We ran PBEsol on Na4AgI5 (space group R-3m, no. 166) and found that its enthalpy of formation is -1.19 eV atom⁻¹.

We ran SCAN+rVV10 on Ga8As5N3 (space group I4/mmm, no. 139) (remark: doubtful: it includes the strain energy of another functional's geometry) and found that its enthalpy of formation is 0.36 eV atom⁻¹.

When Ta5Ti3Si8 (space group Cm, no. 8) is calculated with r2SCAN, the enthalpy of formation is -0.59 eV atom⁻¹.

We ran HSE06+D3(BJ) on 1T-PdSe2 (remark: doubtful: it includes the strain energy of another functional's geometry) and found that its enthalpy of formation is -0.33 eV atom⁻¹.

When La2Al2Ge (space group Cmcm, no. 63) is calculated with r2SCAN+SOC, the enthalpy of formation is -0.72 eV atom⁻¹.

We ran SevenNet-l3i5 (machine-learned potential) on V5MoRu2C2N2 (space group C2) and found that its enthalpy of formation is -0.40 eV atom⁻¹.

We ran PET-OMat-S+D3(BJ) (machine-learned potential) on ordered W0.4Mo0.6S0.8Se1.2 (space group Cm, no. 8) and found that its enthalpy of formation is -0.78 eV atom⁻¹.

When W6Mo3Cr3C7N5 (space group P1) is calculated with vdW-DF2 (remark: doubtful: it includes the strain energy of another functional's geometry), the enthalpy of formation is 0.00 eV atom⁻¹.

When RuRh2Pt (space group I-4m2) is calculated with TM (remark: doubtful: it includes the strain energy of another functional's geometry), the enthalpy of formation is 0.01 eV atom⁻¹.

We ran r2SCAN on ordered Hf0.25Ti2.75N4 (space group Pm, no. 6) and found that its enthalpy of formation is -1.60 eV atom⁻¹.

When Hf2Se3 (space group C2/c, no. 15) is calculated with LDA (remark: doubtful: it includes the strain energy of another functional's geometry), the enthalpy of formation is -1.27 eV atom⁻¹.

We ran r2SCAN on ordered Hf0.5Ti0.5As0.5P0.5 (space group P-6m2, no. 187) and found that its enthalpy of formation is -1.30 eV atom⁻¹.

When RhCo3Ni2 (space group P3m1, no. 156) is calculated with HSE06 (remark: doubtful: it includes the strain energy of another functional's geometry), the enthalpy of formation is -0.03 eV atom⁻¹.

When K2CdGeO4 (space group I-4, no. 82) is calculated with LDA (remark: doubtful: it includes the strain energy of another functional's geometry), the enthalpy of formation is -1.80 eV atom⁻¹.

We ran HSE06 on WPt8 (space group I4/mmm, no. 139) (remark: doubtful: it includes the strain energy of another functional's geometry) and found that its enthalpy of formation is -0.25 eV atom⁻¹.

We ran LDA on Cs2K2SnGeF12 (space group C2) (remark: doubtful: it includes the strain energy of another functional's geometry) and found that its enthalpy of formation is -3.03 eV atom⁻¹.